First-principles data

* TaMoN in No. 129: HISS+SOC density of states within about 0.2 eV of the Fermi level 0.202 states/eV per atom
* Pd5SiP in P4/mmm, on the lattice of Ni5SiP: r²SCAN density of states within about 0.2 eV of the Fermi level 0.306 states/eV per atom
* WMoSn in I4/mmm, at 4.5 GPa: r2SCAN+rVV10 density of states within about 0.2 eV of the Fermi level 0.269 states/eV per atom
* VMoNbS6 in No. 8, (001) biaxial strain, ε = -1%: r2SCAN+D3(BJ) density of states within about 0.2 eV of the Fermi level 0.282 states/eV per atom, energy relative to the unstrained cell 2.877 meV/atom, mean in-plane stress, positive in tension -2.674 GPa
* HfZn2 in No. 191: DFT-LDA density of states within about 0.2 eV of the Fermi level 0.641 states/eV per atom, mean Fermi velocity 4.497 10⁵ m/s
* dititanium nitride in No. 58, lattice parameters set to Hf2N values: HSE density of states within about 0.2 eV of the Fermi level 0.434 states/eV per atom
* TiReSSe3 in No. 156: HSE06+D3(BJ) density of states within about 0.2 eV of the Fermi level 0.348 states/eV per atom, spin polarisation near the Fermi level 83.69 %, largest spin moment on one atom 0.634 μB
* orthorhombic platinum monogermanide: DFT-LDA density of states within about 0.2 eV of the Fermi level 0.239 states/eV per atom
* Fe3PtB2 in No. 42, lattice parameters set to Fe3NiB2 values: HSE density of states within about 0.2 eV of the Fermi level 0.256 states/eV per atom, spin polarisation near the Fermi level -24.75 %, largest spin moment on one atom 2.930 μB
* AuMgCuZn in No. 216, lattice parameters set to AuAgCuZn values: WC density of states within about 0.2 eV of the Fermi level 0.258 states/eV per atom, mean Fermi velocity 12.70 10⁵ m/s
* ZrTiVN3 in No. 44: AM05 density of states within about 0.2 eV of the Fermi level 0.548 states/eV per atom
* infinite-layer SrCuO2 in No. 123: OFR2 density of states within about 0.2 eV of the Fermi level 0.176 states/eV per atom, mean Fermi velocity 6.843 10⁵ m/s
* Ta5Re in No. 123: HSEsol density of states within about 0.2 eV of the Fermi level 0.652 states/eV per atom
* SrMg2PtPb in No. 107: HSE density of states within about 0.2 eV of the Fermi level 0.521 states/eV per atom, shear modulus (Hill average) 13.46 GPa, Young's modulus (Hill average) 37.07 GPa, elastic constant C11 60.12 GPa, elastic constant C12 37.36 GPa, elastic constant C13 49.21 GPa
* Ti4GeC2P in P-6m2: HSE (remark: doubtful: the average over energy may be far from the value at the Fermi level itself, and can even change the other way) density of states within about 0.2 eV of the Fermi level 0.299 states/eV per atom
* Pt2PdSi in No. 69, lattice parameters set to Pt2PdAl values: LAK density of states within about 0.2 eV of the Fermi level 0.237 states/eV per atom
* CuSn3O4 in No. 38: HSE density of states within about 0.2 eV of the Fermi level 0.172 states/eV per atom
* TaNb2Au3 in No. 123: GGA-PBEsol density of states within about 0.2 eV of the Fermi level 0.801 states/eV per atom, shear modulus (Hill average) 75.99 GPa, Young's modulus (Hill average) 203.1 GPa, elastic constant C11 294.0 GPa, elastic constant C12 130.2 GPa, elastic constant C13 183.0 GPa
* Ir3Au in R-3m: GGA-PBEsol density of states within about 0.2 eV of the Fermi level 0.913 states/eV per atom, mean Fermi velocity 5.261 10⁵ m/s
* TiNb5N3 in No. 8: vdW-DF3-opt2 density of states within about 0.2 eV of the Fermi level 0.351 states/eV per atom
* SrZrSe2 in P63/mmc: GGA-PBEsol density of states within about 0.2 eV of the Fermi level 0.386 states/eV per atom
* V5Al in Cmmm, at 10 GPa: HISS density of states within about 0.2 eV of the Fermi level 0.505 states/eV per atom
* SrAu2Ge2 in No. 139: HSE density of states within about 0.2 eV of the Fermi level 0.357 states/eV per atom
* CuZr2Sb3 in No. 115: GGA-PBEsol density of states within about 0.2 eV of the Fermi level 0.586 states/eV per atom, shear modulus (Hill average) 50.35 GPa, Young's modulus (Hill average) 130.0 GPa, elastic constant C11 157.6 GPa, elastic constant C12 78.62 GPa, elastic constant C13 72.15 GPa